GeO2 with an amorphous structure, one H2 molecule, at one cell's bottleneck, in a ring of 7 Ge and 7 O atoms, centred 2.31 Å from the nearest atom of the undisturbed glass, closest contact H to O 2.49 Å by rev-vdW-DF2 on r²SCAN+rVV10 geometries (remark: not checked against measurements; a learned potential made the glass; one of the path's saddles is unconfirmed, so the barrier may be too low) => activation energy of permeability (peak of the lowest-barrier path across the glass, gas-phase reference) 0.19 eV, diffusion activation energy ED (maximum along the most favourable pathway through the glass, measured from the most stable site) 0.30 eV
α-cristobalite SiO2(101) with 4.9 single silanols per nm², I atom (in a molecule with no bond to the surface; bonded to 5 F) of intact adsorbed IF5, coverage 0.61 per nm² by PBEsol ΔSCF on r²SCAN+rVV10 geometries (remark: not checked against measurements) => I 3d5/2 BE shift from I with 5 bonded F neighbors in IF5 vapor -1.16 eV
amorphous phase of In-Ga-Zn-O with 1:3:2 cation stoichiometry, O atom (bonded to 3 Ga; 3.63 Å from the defect) at interstitial H (charge +1; as a hydroxyl; nearest metals Ga at 2.4 Å, Zn at 2.6 Å, In at 3.0 Å, Ga at 3.1 Å and Zn at 3.3 Å) by DFT (r2SCAN) (remark: not checked against measurements; a learned potential made the glass; without the cell's charged background, about 0.2 eV higher per unit of positive charge; with the core hole its sign may differ) => initial-state O 1s core-level shift (CLS) from the mean O binding energy in the defect-free film 0.40 eV, change in the atom's initial-state O 1s binding energy on introducing the defect 0.07 eV
antipolar Pbca phase of Hf0.5Zr0.5O2 with Y and Ta substituted on 6.25% and 6.25% of the cation sites, respectively, epitaxially strained to the (001) plane of the polar phase at -2% biaxial strain, in its own lowest-energy orientation, single Hf14Zr14Y2Ta2O64 SQS by HSE06 on r²SCAN+rVV10 geometries (remark: not checked against measurements) => computed electronic band gap (counting any defect levels) 5.31 eV
theta-Al2O3, S(i) defect, in the energetically most favorable arrangement on its migration route by hybrid DFT (HSE06) (remark: not checked against measurements) => P_min (q = 0), lowest principal value of the elastic dipole tensor Pij (P > 0 for expansion) 12.3 eV, P2 (q = 0), elastic dipole tensor eigenvalue with P1 ≤ P2 ≤ P3 (positive for expansion) 16.2 eV, largest eigenvalue of the defect force-dipole tensor at charge 0 (positive when the defect expands the lattice) 34.9 eV
gaseous IrH(CH2CHCH2)I(CO)3 by ωB97X-D3(BJ) => permanent dipole moment 3.84 D
adsorbed SF6 on bare Ni(111), coverage 1.20 per nm², reacted: split into SF3 (on Ni) and 3 × F (on Ni), 3 S-F bonds opened by r²SCAN+rVV10 (remark: this method missed its lab check; other products may be lower) => adsorption energy of the reacted state relative to the gas-phase molecule (negative if exothermic) -3.65 eV
monoclinic (P21/c) HfO2 with Ho on 6.25% of the cation sites and compensating vacancies on 1.56% of the O sites, stress-free, one quasi-random Hf30Ho2O63 cell by DFT (r2SCAN) (remark: not checked against measurements) => energy difference from the polar Pca2_1 phase, E − E(Pca2_1) -52.3 meV per formula unit
amorphous HfO2 with 6.7 F per nm², C atom (bonded to 3 H and N; one of 2 alike) of intact adsorbed HNMe2, coverage 0.84 per nm² by r²SCAN ΔSCF on r²SCAN+rVV10 geometries (remark: its lab check passed, but had no case like this; one small patch, and a learned potential made the glass; the surface is metastable, as it has a lower form; a bond of the surface opens) => BE(C 1s) relative to E_vac of the surface prior to adsorption (single-line experimental calibration) 291.52 eV
oxidation of the Ge–Si bond in GeH(OH)2-SiH3 (a cluster model of SiGe) by aqueous H2O2 in the presence of F⁻, microsolvated by 3 additional waters, 1 M etchant with its components preassociated, oxidation via a stepwise route by r²SCAN-D4/SMD//B3LYP-D4 (remark: this method missed its lab check; no saddle was found, so a constrained structure stands in for it) => ΔG(isolated reactants → transition state 2) for cleavage of the Ge–Si bond at 25 °C 33.1 kJ mol⁻¹, G_rel of TS3 (Si–O formation + H transfer, 25 °C, zero at isolated reactants) 27.2 kJ mol⁻¹, G(TS4) − G(separated reactants) for Si–F cleavage with H transfer at 25 °C 40.1 kJ mol⁻¹
Mo((CH3)3CN)2(N(CH3)2)2* dissociating to Mo((CH3)3CN)(N(CH3)2)2* + (CH3)3CN* on Mo(321) with θ(O) = 7.8 nm⁻², surface cell area 1.67 nm² by r²SCAN+rVV10//rev-vdW-DF2 (remark: the same calculation in rev-vdW-DF2 missed its lab check on clean surfaces' barriers; the clean surface's value is doubtful) => transition-state energy relative to that on the clean surface, both referenced to the gas phase 2.51 eV
Cp adsorbed on Ni/Si-terminated NiSi(111) precovered with 10.4 O per nm², surface cell area 1.16 nm² by rev-vdW-DF2 (remark: the layer has a lower arrangement that the search missed; the search may have missed a lower arrangement of the layer; may include a further rebuilding of the surface) => total net Bader charge summed over the adsorbate atoms -1.55 e, change in surface work function after adsorption -0.49 eV, top harmonic vibrational frequency of the adsorbed species 3114 1/cm
Zn2SnO4 (P4122), Pd on Zn's site, on the 4a site with 6 O neighbours at a mean 2.13 Å by hybrid DFT (HSE06) => max. stable charge state q 2 e, lowest charge state that is stable 0.00 e
Ta(CH3)2(NH2)Cl2* → Ta(CH3)2Cl2* + NH2* on TaN(10-11) (ε phase, N-term.) by rev-vdW-DF2 (remark: this method puts whole depositions too far uphill; a bond is so stretched that an adsorbate may be little more than its pieces) => reaction energy for separately adsorbed reactants and products -0.69 eV
MgO, Fe(Mg) defect, charge 0, spin 2, about C2h symmetry, nucleus: Mg with 6 O at 2.06 to 2.11 Å, 4.21 Å from the atom with the most spin, mean of 4 alike by DD-PBE0 on HSE06 geometries => e²qQ/h for ²⁵Mg -1.27 MHz, integrated spin magnetization in the atom's Voronoi volume 0.003 electrons
wurtzite AlN with Mg on 16.7% of the cation sites and Si on 16.7% of the cation sites, (0001) film at +3% biaxial strain, one quasi-random Al32Mg8Si8N48 cell, uniform polarization reversal through the layered hexagonal structure by DFT (LDA) (remark: not checked against measurements) => ΔEsw (switching barrier) 199.8 meV per formula unit, energy offset of the reversed-polarization state from the starting state, without dopant migration 0.8 meV per formula unit, ½ΔP on switching, c-axis component 120.4 μC/cm²